First-principles data

crystal & system & theory & remark & C_Q (e²qQ/h) of ¹⁷O [MHz] & quadrupolar asymmetry parameter η$_Q$ \\
\hline
low-density amorphous structure of InGaZnO$_4$ at 5.24 grams per cubic centimetre & O atom (bonded to 1 In and 2 Ga; to 2 In and 2 Ga without the defect; 2.86 Å from the defect) at an O vacancy holding two H (charge 0; as two H on metals; the missing O was bonded to 2 In and 2 Zn; nearest metals Zn at 2.1 Å, In at 2.2 Å, Zn at 2.6 Å, In at 3.2 Å and Ga at 3.4 Å) & r2SCAN & such values missed their lab check; a learned potential made the glass; includes a lasting rearrangement of the glass; the sign means little, as η is near 1 & -2.79 & 0.99 \\